## N on O's site in amorphous Ga-Zn oxide (Ga:Zn = 1:1), at an O site originally bonded to Ga at 1.80 Å, Ga at 1.83 Å, Zn at 1.95 Å
HSE results
remark: a learned potential made the glass; not checked against measurements, and a related check on crystals missed; one site in one model
transition level above valence band (+1/-1): 1.88 eV

## 4H-silicon carbide, V_Si-F_C, hk pair with h on the Si sublattice and k on the C sublattice, net magnetic moment 1 μB when the charge is +2 and 2 μB when it is +1
HISS results
remark: may be a broken-symmetry spin state; this method missed its lab check
transition level above valence band (+2/+1): 1.24 eV
transition level below conduction band (+2/+1): 2.44 eV

## bimolecular gas-phase abstraction step H + RhF6 → RhF5 + HF
ωB97M-V on a saddle from the learned potential OrbMol-v2 results
remark: not checked against measurements; DFT didn't confirm this saddle
transition-state electronic energy relative to the separated reactants (triplet path): 78.8 kJ/mol

## Ni in place of one Co atom 1.9 Å below the ferromagnetic Co(0001) surface
rev-vdW-DF2 results
height of Ni above the clean surface's top atoms: -1.96 Å
displacement of Ni from the lattice site: 0.02 Å
distance from Ni to the nearest Co: 2.43 Å
Bader charge of Ni: -0.11 e
change in the slab's magnetic moment: -0.8 μB
largest displacement of a host atom: 0.01 Å

## polar orthorhombic HfO2 (space group 29) with a cation-site Ti fraction of 6.25%, (111) film, 0% biaxial strain, Hf30Ti2O64 SQS cell, homogeneous polarization switching via Pbcm with O crossing the cation planes
LDA results
remark: not checked against measurements
switching barrier: 153.3 meV per formula unit
energy of the reversed state relative to the start, with the dopants left in place: 0.1 meV per formula unit
spontaneous polarization (half the charge switched along c): 67.5 μC/cm²

## bare NiSi(010), in the setting Pnma, whose b is the shortest axis, surface Ni atom (bonded to 4 Si, and to Si of the adsorbate; level with the adsorbate-free surface's top heavy atom) beside reacted Si2Cl6 (split into Cl4Si2 (on Ni and Si) and 2 × Cl (on Si)), coverage 0.89 per nm²
r²SCAN on r²SCAN+rVV10 geometries results
remark: the thin slab distorts; the surface is metastable, as it has a lower form; other products may be lower
Bader charge of Ni (ground state): -0.76 e
Bader charge of Ni (with the core hole, counting its charge): -0.32 e

## In2O3 (cubic, Ia-3) with a substitutional Ta content of 9.5×10²⁰/cm³ (3.12% of In lattice sites), neutral dopants periodically arranged on sites of symmetry 2 with 6-fold oxygen coordination, undoped lattice constants from r2SCAN, SOC omitted
LAK on r²SCAN geometries results
remark: not checked against measurements; another form is close in energy, and other methods may prefer it
mean energy of the second-lowest Ta d level in the conduction band (above the valence band edge): 5.12 eV
bottom of the second-lowest Ta d level in the conduction band (above the valence band edge): 4.92 eV
top of the second-lowest Ta d level in the conduction band (above the valence band edge): 5.39 eV
filling of the second-lowest Ta d level in the conduction band: 0.0 %
share on Ta of the second-lowest Ta d level in the conduction band: 43 %

## gas-phase reaction Si(CH2Ph)Cl3 → SiCl3 + CH2Ph
a collision-limit estimate on PBE0-D3(BJ) results
remark: not checked against measurements
log10 of an upper bound on the high-pressure rate constant in s⁻¹ (200 °C): -15.7
log10 of an upper bound on the high-pressure rate constant in s⁻¹ (300 °C): -9.4
log10 of an upper bound on the high-pressure rate constant in s⁻¹ (400 °C): -5.0

## amorphous indium zinc oxide with an atomic In:Zn ratio of 5:1, In atom (bonded to 6 O at 2.03 to 2.30 Å), defect-free, melt-quenched sample 1
LAK on r²SCAN geometries results
remark: such values missed their lab check, which had only other elements; a learned potential made the glass
quadrupole coupling C_Q of ¹¹⁵In: -259 MHz

## reaction Ti(CH3CH(CH3)O)4(NH2)* → Ti(CH3CH(CH3)O)4* + NH2* on N/Ti-terminated TiN(100)
r²SCAN+rVV10//rev-vdW-DF2 results
remark: this method puts whole depositions too far uphill
reaction energy (each species adsorbed separately): 0.44 eV

## AlN, layered hexagonal, buckling suppressed by constraint, Gd dopant on 33.3% of cation sites, zero external stress, random alloy modelled by one Al32Gd16N48 SQS
r²SCAN results
remark: not checked against measurements
energy relative to the wurtzite phase: 254.3 meV per formula unit

## isolated neutral Kr–In diatomic system, ΔE = E_pair − ΣE_atom, lowest electronic state identified
scalar-relativistic CCSD(T) results
remark: not checked against measurements
interaction energy (2.6 Å apart): 0.798 eV
interaction energy (2.8 Å apart): 0.398 eV
interaction energy (3 Å apart): 0.185 eV
interaction energy (3.25 Å apart): 0.055 eV
interaction energy (3.5 Å apart): 0.000 eV

## the reaction Mo(NH)I3* → MoI3* + NH* on Mo/N-terminated β-Mo2N(001)
harmonic transition-state theory on RPBE//rev-vdW-DF2 results
remark: the program warned about an electronic state; only an estimate, as no saddle converged
log10 of the forward rate constant in s⁻¹ (200 °C): -0.5
log10 of the forward rate constant in s⁻¹ (300 °C): 1.9
log10 of the forward rate constant in s⁻¹ (400 °C): 3.5

## clean W(110) surface, tricarbonyl(trimethylenemethane)ruthenium adsorbed on a full inhibitor layer of (dimethylamino)trimethylsilane (bound by SiMe3(NMe2) → SiC5H14N* + ½ H2; 2.0 per nm²), in-plane cell area 1.48 nm²
r²SCAN+rVV10 results
remark: it binds more strongly between the inhibitors
shortest distance from the molecule's C to an inhibitor's H: 2.61 Å
height of the precursor's Ru above the undisturbed layer's top heavy atom: 1.8 Å
net Bader charge of the adsorbed molecule: -0.03 e

## c-silicon, Sn_Si-Al_Si, most favourable atomic arrangement for each defect charge
DD-r²SCAN results
remark: the pair may not be bound
transition level above valence band (0/-1): 0.21 eV
pressure coefficient of the transition level's height above the valence band (0/-1): -1 meV/GPa
pressure coefficient of the transition level's depth below the conduction band (0/-1): -16 meV/GPa

## fluorinated In2O3(111) surface of the bixbyite phase at a F coverage of 3.4 nm⁻², reaction In* + 3 F* + 2 Zn(C2H5)2(g) → In vacancy + InF(C2H5)2(g) + 2 ZnF(C2H5)(g) at a top In atom (originally bonded to 3 O and 3 F), 1.78 nm² slab cell
HSE06-D3(BJ)//r²SCAN+rVV10 results
remark: r2SCAN+rVV10 missed its lab check on which materials etch
overall reaction energy per atom removed: 4.95 eV

## gaseous TeCl(NEtMe), name: chloro(ethylmethylamido)tellurium
r²SCAN-D4//ωB97X-D3(BJ) results
remark: not checked against measurements
vertical ionization energy: 7.98 eV
vertical electron affinity: 0.28 eV
adiabatic electron affinity: 1.63 eV
anion vertical detachment energy: 2.70 eV

## a-InGaZnO (In:Ga:Zn = 2:1:2), O atom (bonded to 2 In and 1 Zn; 3.44 Å from the defect) at an O vacancy (charge +2; the missing O was bonded to 1 In and 3 Zn; nearest metals Zn at 1.8 Å, Zn at 2.7 Å, In at 3.1 Å, Zn at 3.5 Å and Ga at 3.6 Å)
HSE06 on r²SCAN geometries results
remark: such values missed their lab check; a learned potential made the glass; includes a lasting rearrangement of the glass; the sign means little, as η is near 1
quadrupole coupling C_Q of ¹⁷O: -2.73 MHz

## additional sodium atom in the amorphous Al2SiO5 matrix, net charge +1, mean of the cells
r²SCAN results
remark: not checked against measurements; a learned potential made the glass
barrier to migrate 10 Å from its lowest site: 1.60 eV

## gaseous phosphorus pentafluoride (PF5), P atom (bonded to 5 F), isolated, in vacuum
HSE06 ΔSCF on r²SCAN+rVV10 geometries results
core-level P 2p3/2 binding energy (from the vacuum level, calibrated to one measured line): 144.67 eV
core-level P 2p3/2 binding-energy shift (relative to P bonded to 3 H in gaseous PH3): 7.63 eV

## Mg in the Σ11 (332) symmetric grain boundary with a [1-10] tilt axis in bcc Mo, sitting substitutionally on Mo positions, solute excess counted as 1.07 solute atoms per nm²
PBEsol + Landauer transport results
remark: the same calculation in r2SCAN missed its lab check on pure metals' clean boundaries; may not be converged
specific resistance added to the clean boundary's: -0.017 fΩ m²
specific resistance: 0.869 fΩ m²
mean electron reflection probability: 52.0 %
Landauer conductance per area: 0.5986 ×10¹⁵ S/m²

## zinc telluride (F-43m), Lomer dislocation, 1/2⟨110⟩(001) slip system, line along ⟨110⟩, most stable core structure found, dipole array with a core–core distance of 21 Å
HSE06 on r²SCAN geometries results
remark: not checked against measurements; the crystal between the cell's cores is strongly sheared
line energy (core and elastic parts, mean of the Te and Zn cores): 0.873 eV/Å

## m-hafnium oxide, point defect P_Hf, charge 0, spin 1/2, about C1 symmetry, nucleus: P with 3 O at 1.57 to 1.59 Å, part of the defect and with the most spin
HSE results
remark: this charge is never the stable one
net spin on the atom (in its Voronoi cell): 0.565 electrons
net s spin on the atom (in its PAW sphere): 0.158 electrons
net p spin on the atom (in its PAW sphere): 0.256 electrons
net d spin on the atom (in its PAW sphere): 0.019 electrons

## TiAlN2 (I4_1/amd), point defect Ag_i, alloy with an ordered atomic arrangement
RPBE on r²SCAN geometries results
remark: not checked against measurements
solution energy (against bulk Ag): 11.16 eV

## Si-terminated IrSi(011) slab with one S atom substituted for Si in its uppermost atomic plane, shortest axis b, longest axis c
RPBE on rescaled rev-vdW-DF2 geometries results
remark: the same calculation in rev-vdW-DF2 missed its lab check on pure metals
substitution energy (S taken from gaseous H2S minus H2, Si returned to solid Si): 0.50 eV

## GaN(10-10) surface with one NH2 on every surface Ga atom and one H on every surface N atom, etch step *NH + HCl(g) → Cl (on 1 Ga) + *NH-H (HCl splitting its H-Cl bond), A_cell = 0.99 nm²
transition-state theory on HSE06-D3(BJ)//r²SCAN+rVV10 results
remark: not checked against measurements; a barrierless path may exist; a higher saddle may lie on the way; the saddle covers only a later part of the step
log10 of the rate of crossing the barrier in s⁻¹ (from the gas at 1 Torr, per free site, 25 °C): -18.0
log10 of the rate of crossing the barrier in s⁻¹ (from the gas at 1 Torr, per free site, 250 °C): -9.3
log10 of the rate of crossing the barrier in s⁻¹ (from the gas at 1 Torr, per free site, 600 °C): -4.6

## β-Si3N4(0001) with 6.0 F and 6.0 NH per nm², C atom (in CH3; bonded to 3 H, and to Si of the surface) of reacted AlMe3 (split into C2H6AlF (with F from the slab, with no bond to the surface) and CH3 (on Si)), coverage 0.67 per nm²
r²SCAN on r²SCAN+rVV10 geometries results
remark: other products may be lower
Bader charge of C (ground state): -0.77 e
Bader charge of C (with the core hole, counting its charge): -1.45 e
adsorbate's gain of Bader electrons with the core hole (which overstates the charge transfer): 0.23

## SrPt3Al2 (P6/mmm), r2SCAN structure
r²SCAN results
product ρλ of resistivity and mean free path (constant mean free path, along a): 34.7 ×10⁻¹⁶ Ω m²
product ρλ of resistivity and mean free path (constant mean free path, along c): 7.31 ×10⁻¹⁶ Ω m²
product ρλ of resistivity and mean free path (constant mean free path, from the conductivity's mean over directions): 15.4 ×10⁻¹⁶ Ω m²

## wurtzite aluminum nitride, point defect C_i, net spin moment: 2 μB for charge 0, 1 μB for charge -1, metastable defect configuration for charge 0
HSE results
remark: the spin is unsure; such values missed their lab check
relaxation energy (charge 0, from the geometry of charge -1): 1.06 eV
Huang Rhys factor (charge 0, from the geometry of charge -1): 21
effective phonon energy (charge 0, along the 0/-1 configuration coordinate): 44 meV
relaxation energy (charge -1, from the geometry of charge 0): 1.17 eV
Huang Rhys factor (charge -1, from the geometry of charge 0): 19
effective phonon energy (charge -1, along the 0/-1 configuration coordinate): 57 meV

## amorphous Al2O3 with 7.2 OH per nm², reaction O-H* + Ru(chd)(CO)3 → O-Ru(CO)3(chd·H)* (Ru(chd)(CO)3 = tricarbonyl(1,3-cyclohexadiene)ruthenium), 1.11 nm² cell
r²SCAN+rVV10 results
remark: one patch of a glass that a learned potential made; the slab has a lower form
Bader charge of the reacting O atom at the transition state: -1.64 e
Bader charge of the reacting H atom at the transition state: 0.19 e
Bader charge of the reacting Ru atom at the transition state: 0.94 e
Bader charge of the reacting C atom at the transition state: -0.18 e

## Be and Ti co-doped wurtzite AlN (16.7% and 16.7% of cation sites, respectively), zero external stress, random alloy modelled by one Al32Be8Ti8N48 SQS
GGA-PBEsol results
static permittivity perpendicular to c (at fixed strain): 10.78
static permittivity along c (at fixed strain): 14.97

## SrMg (Pm-3m), structure optimized with r2SCAN
PBEsol + Boltzmann transport with a constant mean free path results
remark: not checked against measurements
transverse orbital magnetoresistance Δρ/ρ (averaged over three axes, with field times mean free path at 100 T nm): 1.9 %
transverse orbital magnetoresistance Δρ/ρ (averaged over three axes, with field times mean free path at 1000 T nm): 38 %
longitudinal orbital magnetoresistance Δρ/ρ (averaged over three axes, with field times mean free path at 100 T nm): 0.59 %
longitudinal orbital magnetoresistance Δρ/ρ (averaged over three axes, with field times mean free path at 1000 T nm): 11 %